With DFT (r2SCAN), we obtain for Mg2Hf3Ag2 (Cmmm) a nearest neighbours (Mg–Ag) of 2.84 Å, a nearest neighbours (Hf–Ag) of 2.96 Å and a nearest neighbours (Hf–Hf) of 3.10 Å.
Calculations on CeMnSi2 (Cmcm) with DFT (r2SCAN) yield an elastic constant (C44) of 63.1 GPa, an elastic constant (C55) of 71.4 GPa and an elastic constant (C66) of 76.8 GPa.
With DFT (r2SCAN), we obtain for Ba1 Mg2 Sc1 (P4/mmm, tetragonal) an absorption of a small sphere in water (400 to 700 nm) of 30 μm²/μm³ and an absorption of a small sphere in water (700 to 1350 nm) of 7.3 μm²/μm³.
Calculations on As3 Rb1 Sn3 (Pnma, orthorhombic) with r²SCAN+rVV10 shifted to the HSE06 gap yield a theoretical onset above band gap of 0.28 eV, an onset of direct absorption at 10 per μm of 1.91 eV, a direct absorption at 589 nm of 17 per μm and an efficiency of an ideal solar cell 0.5 μm thick by direct absorption of 24.1 %.